First-principles data

At the PBEsol+DMFT level, Ca4Cu2S3O3 (C2) (remark: doubtful: the run may have ended in a false, metastable or unconverged electronic or spin state) shows a computed band gap of 0.00 eV.
At the HSE06 level, C incorporated on the B sublattice (C_B) in YRh3B2 (yttrium rhodium boride) (P6/mmm) (1 out of 12) shows a density of states within about 0.4 eV of the Fermi level of 0.298 states/eV per atom.
According to r2SCAN, a (110)-oriented surface of Hf-Ru-Rh compound Hf2RuRh (Fm-3m) (d_slab = 4.6 Å) has a surface energy of 1.88 J/m2.
At the PBEsol level, Y5InTe4 (I4/m) shows a volume of 28.3 Å³/atom.
According to HSE06, the Ru-In-Pb compound Ru2In3Pb (Fmmm) has a computed band gap of 0.00 eV.
According to HSE06, a (100)-oriented surface of Y-Ni-Al compound YNi2Al2 (I4/mmm) (d_slab = 7.9 Å) has a work function of 3.93 eV.
At the r2SCAN level, ordered Mg0.5Zn0.5Se (010) (Pmc2_1) (d_slab = 21.3 Å) shows an ionization energy of 6.11 eV.
According to r2SCAN, W incorporated on the Ge sublattice (W_Ge) in kesterite-type CZGeS (1 out of 4) has a lattice constant a of 5.314 Å, a lattice constant c of 10.55 Å, a mean distance from the doped site to its 4 nearest neighbours of 2.303 Å and a change in volume per atom of 0.512 %.
According to HSE06, a neutral Cu-on-In antisite (Cu_In) (10-fold site) in Cu-In compound CuIn2 (I4_1/acd) (24-atom simulation cell, In-rich chemical potentials) (remark: doubtful: it includes the strain energy of another functional's geometry) has a formation energy of 0.83 eV.
According to LDA, Ni incorporated on the Cu sublattice (Ni_Cu) in Ti-Cu-Al compound Ti3CuAl2 (P2/m) (1 out of 4) (remark: doubtful: it includes the strain energy of another functional's geometry) has a substitution energy of -0.29 eV.
At the r2SCAN+rVV10 level, a neutral Te-site vacancy (V_Te) in Ni2InTe (nickel indium telluride) (Pbcm) (32-atom simulation cell) shows a density of states within about 0.4 eV of the Fermi level of 0.565 states/eV per atom.
According to DD-r2SCANH, S substituting for Se (site 5 of 7) in W3MoSe7Te (Pm) (1 in 28) has a computed widest gap near the Fermi level of 1.326 eV and a computed gap between filled and empty levels of 1.326 eV.
At the HSEsol level, As incorporated on the Sb sublattice (As_Sb) (site 5 of 6) in Ga5AlSb6 (gallium aluminum antimonide) (Pm) (1 out of 12) shows a computed widest gap near the Fermi level of 0.489 eV and a computed gap between filled and empty levels of 0.489 eV.
At the r2SCAN+SOC level, ordered Ta2W0.5Mo0.5 (P4/mmm) shows a density of states within about 0.2 eV of the Fermi level of 0.926 states/eV per atom.
According to PBEsol, a (001)-cut slab of La-Y-Au compound La3Y2Au3 (~11 Å thick, indexed on the ordered crystal's axes) has a work function of 2.93 eV.
At the vdW-DF-C09 level, Ti4AlCNO (Imm2) shows a density of states within about 0.4 eV of the Fermi level of 0.310 states/eV per atom.
At the optB88-vdW level, Ge incorporated on the Tl sublattice (Ge_Tl) (4-fold site) in tetragonal thallium monosulfide (I4/mcm) (1 out of 16) (remark: doubtful: it includes the strain energy of another functional's geometry) shows a substitution energy of -0.46 eV.
According to optPBE-vdW, Cd4ZnSe2Te3 (R3m) (remark: doubtful: the gap is so narrow that the bands may be inverted) has a hole mass (harmonic mean over directions) of 0.133 m_e.
At the HSE06 level, a (001)-oriented surface of beryllium diphosphide (BeP2) (P2_1/c) (d_slab = 10.3 Å) shows an ionization energy of 5.58 eV.
At the r2SCAN+rVV10 level, Rb2ZrCl2I4 (001) (C2/m) (d_slab = 6.4 Å) shows a computed smallest direct gap of 2.305 eV.
At the PBEsol level, CsH2I (Pmmn) shows a median energy of the optical transitions of 7.207 eV.
At the optPBE-vdW level, In incorporated on the Sn sublattice (In_Sn) (site 1 of 2) in ZrSn3Se8 (zirconium tin selenide) (P2/m) (1 out of 9) shows a density of states within about 0.4 eV of the Fermi level of 0.430 states/eV per atom.
At the PET-OMat-S (machine-learned potential) level, the Fe-Co-Ga compound FeCo3Ga2 (P4/mmm) shows a volume of 11.9 Å³/atom.
According to PBEsol, K4AgCl5 (potassium silver chloride) (I4) has a computed band gap of 3.02 eV.
At the LDA level, the (111) surface of Cs2ZrCl6 (Fm-3m) (12.0 Å film) shows an electron affinity of 3.25 eV.
According to MS-PBEl, NiSbTe (001) (P2_13) (d_slab = 9.4 Å) has a work function of 4.41 eV.
According to r2SCAN, a neutral Cd-site vacancy (V_Cd) (next to 1 Se and 3 Te) in Cd3Hg2Se2Te3 (Cm) (30-atom simulation cell) has a computed widest gap near the Fermi level of 0.452 eV and a computed gap between filled and empty levels of 0.000 eV.
At the r2SCAN level, a neutral Al-site vacancy (V_Al) (next to 4 Al, 1 Nb and 7 Ti) in Ti-Nb-Al compound Ti5NbAl6 (Immm) (36-atom simulation cell) shows a density of states within about 0.4 eV of the Fermi level of 0.760 states/eV per atom.
At the MS-B86bl level, SrNiGe2 (strontium nickel germanide) (R-3m) shows a density of states within about 0.4 eV of the Fermi level of 0.333 states/eV per atom.
At the r2SCAN level, an ultrathin sheet of TaSnSe4 (tantalum tin selenide) (C2/m) (1 ML) (remark: doubtful: it includes the strain energy of another functional's geometry) shows a formation energy of -0.62 eV/atom.
At the PBEsol level, a (010)-cut slab of FrLi2As (francium lithium arsenide) (~14 Å thick, indexed on the ordered crystal's axes) shows an electron affinity of 2.16 eV.
According to optPBE-vdW, a neutral Nb-site vacancy (V_Nb) (site 6 of 6) in Ta-Nb-Ir compound TaNb14Ir (Cmmm) (32-atom cell, μi = μi(pure element)) (remark: doubtful: it includes the strain energy of another functional's geometry) has a formation energy of 2.84 eV.